AlVN2H in P-6m2, (0001) biaxial strain, ε = +2% / PBE / magnetization M: 0.2 μ_B/atom
face-centered cubic nickel / LDA / magnetization M: 0.6 μ_B/atom [measured: saturation moment per atom 0.606 μB (extrapolated to 0 K)]
CrTi6C4Zr in P-6m2 / PBE / magnetization M: 0.2 μ_B/atom
Ba2CaOsO6 in Fm-3m, at p = 12 GPa / HSEsol / magnetization M: 0.2 μ_B/atom
Fe2Mn in I4/mmm / PBEsol (remark: doubtful) / magnetization M: 0.7 μ_B/atom
Gd4CdCoS8 in F-43m / PBE+U / magnetization M: 2.2 μ_B/atom
Nb3W3Co6Cu in Cm / PBEsol / magnetization M: 0.0 μ_B/atom
VSe (vanadium monoselenide) in P63/mmc / PBE (remark: not the ground state; doubtful) / magnetization M: 1.1 μ_B/atom